According to ωB97M-V/SMD//B3LYP-D4, the third transition state in the aqueous cleavage of the Ge-Ge bond of Ge(GeH3)(OH)2-GeH3 (a cluster model of germanium) by HF2⁻ (1 further explicit water, etchant at 1 mol/L, associative path; at this point: 2 H transfers) has an intrinsic atomic orbital charge on the central Ge of 1.37 e and an intrinsic atomic orbital charge on the leaving Ge of -0.14 e. At the ωB97M-V/SMD//B3LYP-D4 level, the third activated complex of the reaction in which an aqueous OH⁻ ion breaks the germanium–silicon bond of the SiGe model compound Ge(SiH3)(OH)2-SiH3 (6 further explicit waters, etchant at 1 mol/L, associative path; at this point: H transfer) shows an intrinsic atomic orbital charge on the central Ge of 1.29 e and an intrinsic atomic orbital charge on the leaving Si of -0.04 e. According to ωB97M-V/SMD//B3LYP-D4, the second intermediate in the aqueous cleavage of the Ge-Ge bond of Ge(GeH3)(OH)2-GeH3 (a cluster model of germanium) by HF (4 further explicit waters, etchant at 1 mol/L, associative path; at this point: with the bond broken and a new group on the center) has an intrinsic atomic orbital charge on the central Ge of 1.39 e, an intrinsic atomic orbital charge on the leaving Ge of -0.37 e and a Ge-F Wiberg bond order (new bond) of 0.61. According to ωB97M-V/SMD//B3LYP-D4, the third intermediate in the aqueous cleavage of the Ge-Ge bond of Ge(OH)-Ge at a corner of a ten-atom cage cut from germanium and capped with H, as on a (111) face (a cluster model of germanium) by water (3 further explicit waters, in pure water, associative path; at this point: with the bond broken and a new group on the center) has an intrinsic atomic orbital charge on the central Ge of 0.88 e and an intrinsic atomic orbital charge on the leaving Ge of -0.33 e. At the ωB97M-V/SMD//B3LYP-D4 level, the second intermediate in the aqueous cleavage of the Ge-Ge bond of Ge(OH)3-GeH3 (a cluster model of germanium) by OH⁻ with N(CH3)4⁺ (3 further explicit waters, etchant at 1 mol/L, its parts already together, associative path; at this point: with the bond broken and a new group on the center) shows an intrinsic atomic orbital charge on the central Ge of 1.77 e and an intrinsic atomic orbital charge on the leaving Ge of -0.40 e.